Calculated properties

Formula	System	Functional	ZPVE correction to ΔE_coads of the two molecules in the pre-reaction state [eV]	Zero-point contribution to ΔE_rxn from separated reactants to separated products [eV]
hydroxylated MgO (111) at a bridging-OH coverage of 13.1 per square nanometre	etch step *Mg + *OH + HF(g) + H2O(g) → *Mg-F + H2O(g) + H2O(g) (HF turning OH into H2O, with H2O as the proton's relay), 0.91 nm² surface cell	r2SCAN+rVV10	0.17	0.02
hydroxylated β-Ga2O3(010), with 5.8 terminal OH and 5.8 bridging OH per nm²	etch step *Ga + *OH + HF(g) + HF(g) → *Ga-F + HF(g) + H2O(g) (HF turning OH into H2O, with a second HF as the proton's relay), 1.37 nm² cell	r2SCAN+rVV10	0.15	-0.01